At the r2SCAN level, a (010) slab of Nb-W-Al compound NbWAl6 (C2/m) (7.7 Å slab) shows an average distance from each atom to its closest neighbor of 2.642 Å, a slab thickness between the outermost nuclei of 5.787 Å and a shortest interatomic distance d_min of 2.547 Å.
According to r2SCAN, a (11-20) slab of Y3C2 (yttrium carbide) (P-3m1) (3.6 Å slab) has an average distance from each atom to its closest neighbor of 2.214 Å, a slab thickness between the outermost nuclei of 1.847 Å and a shortest interatomic distance d_min of 2.173 Å.